According to PBEsol, a (110) slab of Ti5In4Al (space group P4/mmm) (d_slab = 8.3 Å) has a density of states within about 0.2 eV of the Fermi level of 1.179 states/eV per atom. According to OFR2, AgAl4 (space group I4/mmm) (remark: doubtful) has a density of states within about 0.2 eV of the Fermi level of 0.326 states/eV per atom. At the TM level, a slab model of the (11-20) surface of Pd2AsTe (t ≈ 8 Å, outermost Te atoms replaced with S) (remark: doubtful) shows a density of states within about 0.2 eV of the Fermi level of 0.451 states/eV per atom. According to r2SCAN+SOC, a (001) slab of Np (neptunium) (space group Pnma) (d_slab = 3.5 Å) has a density of states within about 0.2 eV of the Fermi level of 4.124 states/eV per atom. At the PBEsol level, the (100) surface of LiEuO2 (space group Pnma) (11.3 Å film) shows a density of states within about 0.2 eV of the Fermi level of 1.154 states/eV per atom, a spin polarisation near the Fermi level of 100 % and a largest spin moment on one atom of 6.076 μB. At the MS-PBEl level, a slab model of the (11-20) surface of Sr2LaTe3 (~9 Å thick ({110} of the parent cubic lattice)) shows a density of states within about 0.2 eV of the Fermi level of 0.328 states/eV per atom. At the HSE12s level, a (110) film of TiNb (about 10 Å thick, with Ta for the outermost Nb) shows a density of states within about 0.2 eV of the Fermi level of 1.482 states/eV per atom. At the HISS level, a (100) slab of CaGa2Sn (space group Pnma) (d_slab = 10.7 Å) (remark: doubtful) shows a density of states within about 0.2 eV of the Fermi level of 0.265 states/eV per atom. According to v2-sregTM, BaPdSiGe2 (space group I4mm) has a density of states within about 0.2 eV of the Fermi level of 0.396 states/eV per atom. At the PBEsol level, LaPtAuSi2 (space group P4/nmm) shows a density of states within about 0.2 eV of the Fermi level of 0.313 states/eV per atom, a shear modulus (Hill average) of 64.97 GPa, a Young's modulus (Hill average) of 169.3 GPa, an elastic constant C11 of 230.6 GPa, an elastic constant C12 of 80.63 GPa and an elastic constant C13 of 110.3 GPa. At the HISS level, a (10-10) slab of Fe7GaAl4 (space group P-3m1) (d_slab = 10.5 Å) shows a density of states within about 0.2 eV of the Fermi level of 0.182 states/eV per atom, a spin polarisation near the Fermi level of 35.36 % and a largest spin moment on one atom of 3.256 μB. According to HSE06, W5Mo4 (space group I4/mmm) has a density of states within about 0.2 eV of the Fermi level of 0.368 states/eV per atom. At the r2SCAN level, a (001) slab of MgCo4Sn6 (space group I-42m) (d_slab = 14.0 Å) shows a density of states within about 0.2 eV of the Fermi level of 0.532 states/eV per atom. According to LDA, YAu4Sn (space group P4/mmm) has a density of states within about 0.2 eV of the Fermi level of 0.355 states/eV per atom. At the r2SCAN+SOC level, a (010) slab of Sc2SbBi (space group Pbcm) (d_slab = 10.8 Å) shows a density of states within about 0.2 eV of the Fermi level of 0.196 states/eV per atom. According to r2SCAN, SrZn (space group Pnma) has a density of states within about 0.2 eV of the Fermi level of 0.805 states/eV per atom.